First-principles data

We ran r²SCAN+rVV10 on Zn_4 cluster on Si(111):H with each top-layer Si atom bonded to one H (no reaction with the surface) (remark: this method missed its lab check) and found that its energy of the heaped or upright form less the flat-lying form is -0.36 eV.

When a cluster of 5 Ag atoms on α-cristobalite SiO₂(101) with 4.9 surface F per nm² (no reaction with the surface) is calculated with r²SCAN+rVV10 (remark: this method missed its lab check; the program warned about an electronic state), the energy of the heaped or upright form less the flat-lying form is 0.05 eV.

When tantalum cluster (n = 4) on a monolayer WSe₂ support (no reaction with the surface) is calculated with rev-vdW-DF2 (remark: the same calculation in r2SCAN+rVV10 missed its lab check), the energy of the heaped or upright form less the flat-lying form is -1.01 eV.

When a 6-atom Ir cluster on bare TaC(100) (unreacted with the surface) is calculated with r²SCAN+rVV10 (remark: this method missed its lab check), the energy of the heaped or upright form less the flat-lying form is -0.27 eV.

We ran rev-vdW-DF2 on Au_3 cluster on the clean GaN(101̄0) surface (no reaction with the surface) (remark: the same calculation in r2SCAN+rVV10 missed its lab check; the flat form isn't level) and found that its energy of the heaped or upright form less the flat-lying form is 0.51 eV.

We ran r²SCAN+rVV10 on cobalt cluster (n = 5) on a monolayer WS₂ support (no reaction with the surface) (remark: this method missed its lab check; the flat form isn't level) and found that its energy of the heaped or upright form less the flat-lying form is -0.63 eV.

We ran r²SCAN+rVV10 on copper cluster (n = 6) on a monolayer MoTe₂ support (no reaction with the surface) (remark: this method missed its lab check) and found that its energy of the heaped or upright form less the flat-lying form is -0.13 eV.

When Pt_5 cluster on the clean TiN(100) surface (no reaction with the surface) is calculated with r²SCAN+rVV10 (remark: this method missed its lab check; a larger cell may hold a lower, longer shape), the energy of the heaped or upright form less the flat-lying form is 0.01 eV.

When a 6-atom Cu cluster on Ru(0001) (unreacted with the surface) is calculated with RPBE (remark: the same calculation in r2SCAN+rVV10 missed its lab check), the energy of the heaped or upright form less the flat-lying form is 0.80 eV.

When a 5-atom Ta cluster on bare θ-TaN(0001), ending in Ta (no reaction with the surface) is calculated with RPBE (remark: the same calculation in r2SCAN+rVV10 missed its lab check), the energy of the heaped or upright form less the flat-lying form is 1.13 eV.

When a 4-atom Cu cluster on bare Si0.5Ge0.5(100), with buckled dimers (p(2×2)) (no reaction with the surface) is calculated with r²SCAN+rVV10 (remark: this method missed its lab check; an atom lies within the surface), the energy of the heaped or upright form less the flat-lying form is 0.26 eV.

We ran rev-vdW-DF2 on a 4-atom rhenium nucleus on the graphene surface (no reaction with the surface) (remark: the same calculation in r2SCAN+rVV10 missed its lab check) and found that its energy of the heaped or upright form less the flat-lying form is -0.42 eV.

When Ti4/Ir(111) (no reaction with the surface) is calculated with r²SCAN+rVV10 (remark: this method missed its lab check), the energy of the heaped or upright form less the flat-lying form is 3.13 eV.

We ran HSE06+D3(BJ)//r²SCAN+rVV10 on Au_4 on hydroxylated α-Al₂O₃(0001) (15.3 bridging OH nm⁻²) (no reaction with the surface) (remark: the same calculation in r2SCAN+rVV10 missed its lab check; the flat form may be barely stable, or a saddle; the flat form isn't level) and found that its energy of the heaped or upright form less the flat-lying form is -0.90 eV.

When Mo6/W(110) (no reaction with the surface) is calculated with RPBE (remark: the same calculation in r2SCAN+rVV10 missed its lab check), the energy of the heaped or upright form less the flat-lying form is 1.70 eV.

We ran r²SCAN+rVV10 on Ni4/Cu(111) (no reaction with the surface) (remark: this method missed its lab check) and found that its energy of the heaped or upright form less the flat-lying form is 0.42 eV.

We ran HSE06+D3(BJ)//r²SCAN+rVV10 on a 2-atom Al cluster on the bare m-HfO₂(1̄11) surface (no reaction with the surface) (remark: the same calculation in r2SCAN+rVV10 missed its lab check; the heaped form may be barely stable, or a saddle) and found that its energy of the heaped or upright form less the flat-lying form is 0.82 eV.

When Al_6 cluster on the clean GaAs(110) surface (no reaction with the surface) is calculated with DFT-PBEsol (remark: the same calculation in r2SCAN+rVV10 missed its lab check; the flat form isn't level), the energy of the heaped or upright form less the flat-lying form is 0.39 eV.

We ran r²SCAN+rVV10 on Co6 adsorbed on single-layer 1T-PtSe₂ (no reaction with the surface) (remark: this method missed its lab check; a larger cell may hold a lower, longer shape; rests on an intact structure that is metastable against reacting with the surface; the flat form isn't level) and found that its energy of the heaped or upright form less the flat-lying form is -0.14 eV.

When a 5-atom Cu cluster on single-layer hexagonal BN (no reaction with the surface) is calculated with rev-vdW-DF2 (remark: the same calculation in r2SCAN+rVV10 missed its lab check; the flat form may be barely stable, or a saddle; the flat form isn't level), the energy of the heaped or upright form less the flat-lying form is -0.22 eV.

When a 4-atom Co cluster on bare β-Si₃N₄(0001) (no reaction with the surface) is calculated with DFT-PBEsol (remark: the same calculation in r2SCAN+rVV10 missed its lab check; an atom lies within the surface; the surface is metastable, as it has a lower form), the energy of the heaped or upright form less the flat-lying form is 0.35 eV.

We ran DFT-PBEsol on Ag_3 cluster on the bare WC(0001) surface with W as the outermost layer (no reaction with the surface) (remark: the same calculation in r2SCAN+rVV10 missed its lab check) and found that its energy of the heaped or upright form less the flat-lying form is 1.05 eV.

When Ta4/Mo(110) (no reaction with the surface) is calculated with DFT-PBEsol (remark: the same calculation in r2SCAN+rVV10 missed its lab check), the energy of the heaped or upright form less the flat-lying form is 2.98 eV.

We ran RPBE on Ru_5 cluster on the clean ZrN(100) surface (no reaction with the surface) (remark: the same calculation in r2SCAN+rVV10 missed its lab check; the program warned about an electronic state) and found that its energy of the heaped or upright form less the flat-lying form is -1.02 eV.

When a 3-atom Ag cluster on Al(111) (unreacted with the surface) is calculated with RPBE (remark: the same calculation in r2SCAN+rVV10 missed its lab check), the energy of the heaped or upright form less the flat-lying form is 0.58 eV.

When 5-atom Ag nucleus on a substrate-free MoS₂ monolayer with one S vacancy for every 16 top S sites (no reaction with the surface) is calculated with DFT-PBEsol (remark: the same calculation in r2SCAN+rVV10 missed its lab check; the flat form isn't level), the energy of the heaped or upright form less the flat-lying form is -0.55 eV.

We ran DFT-PBEsol on Cu_5 cluster on the clean TiC(100) surface (no reaction with the surface) (remark: the same calculation in r2SCAN+rVV10 missed its lab check) and found that its energy of the heaped or upright form less the flat-lying form is -0.09 eV.

When a 6-atom ruthenium cluster supported on the bare (101̄0) surface of wurtzite ZnO (no reaction with the surface) is calculated with HSE06+D3(BJ)//r²SCAN+rVV10 (remark: the same calculation in r2SCAN+rVV10 missed its lab check; the program warned about an electronic state; the flat form isn't level), the energy of the heaped or upright form less the flat-lying form is -0.50 eV.

When Ir_4 cluster on the clean RuO₂(110) surface (no reaction with the surface) is calculated with r²SCAN+rVV10 (remark: this method missed its lab check; the slab's magnetism may be an artefact), the energy of the heaped or upright form less the flat-lying form is 0.97 eV.

We ran RPBE on Ir4/Pt(111) (no reaction with the surface) (remark: the same calculation in r2SCAN+rVV10 missed its lab check) and found that its energy of the heaped or upright form less the flat-lying form is 0.19 eV.

When Ru_4 cluster on the clean MgO(100) surface (no reaction with the surface) is calculated with DFT-PBEsol (remark: the same calculation in r2SCAN+rVV10 missed its lab check), the energy of the heaped or upright form less the flat-lying form is 0.84 eV.

We ran r²SCAN+rVV10 on a 2-atom Ir cluster on Ag(111) (unreacted with the surface) (remark: this method missed its lab check) and found that its energy of the heaped or upright form less the flat-lying form is 1.65 eV.